Computed values

- V_N at a (10-10) 180° domain wall in wurtzite AlN, the zigzag inversion boundary IDB*, charge +3, one defect per 93 Å² of wall, wall moving held flat: r2SCAN on r2SCAN+rVV10 geometries (remark: not checked against measurements; uncorrected for its images' field, which can attract the wall) domain-wall step barrier through the defect, easier direction 2.149 eV, activation energy of the single wall step that crosses the defect, taken in the harder direction 3.197 eV, overall migration barrier of the domain wall past the defect in the easier direction 3.649 eV, ΔE_barrier for the DW to pass the defect, overall, harder direction 3.831 eV
- Li_Zn substitutional defect at the 180° DW on (10-10) in wz-ZnO, the zigzag inversion boundary IDB*, charge -1, one defect per 101 Å² of wall, wall moving held flat: r2SCAN+rVV10 (remark: not checked against measurements; uncorrected for its images' field, which can attract the wall) domain-wall step barrier through the defect, easier direction 1.395 eV, activation energy of the single wall step that crosses the defect, taken in the harder direction 1.515 eV, overall migration barrier of the domain wall past the defect in the easier direction 1.566 eV, ΔE_barrier for the DW to pass the defect, overall, harder direction 1.576 eV
- Mg_Al substitutional defect at the 180° DW on (21-30) in wz-AlN, an IDB* with a kink every 2½ cells, whose step moves those kinks, at +2% biaxial strain across the polar axis, charge -1, one defect per 82 Å² of wall: r2SCAN on r2SCAN+rVV10 geometries (remark: not checked against measurements; uncorrected for its images' field, which can attract the wall) domain-wall step barrier through the defect, easier direction 0.723 eV, activation energy of the single wall step that crosses the defect, taken in the harder direction 0.728 eV, overall migration barrier of the domain wall past the defect in the easier direction 0.937 eV, ΔE_barrier for the DW to pass the defect, overall, harder direction 1.008 eV
- N impurity replacing O at the 180° DW on (010) in the polar o-phase (Pca2_1) of HfO2, with the tetragonal pattern kept and the polar layers in register, at -1% biaxial strain across the polar axis, charge -1, defect at (0.25, 0.25, 0.25) of the non-polar parent's cell, 4-fold O site, one defect per 53 Å² of wall, wall moving with oxygen staying in its cation tetrahedron: LDA on r2SCAN+rVV10 geometries (remark: not checked against measurements; uncorrected for its images' field, which can attract the wall) domain-wall step barrier through the defect, easier direction 0.162 eV, activation energy of the single wall step that crosses the defect, taken in the harder direction 0.399 eV, overall migration barrier of the domain wall past the defect in the easier direction 0.401 eV, ΔE_barrier for the DW to pass the defect, overall, harder direction 0.404 eV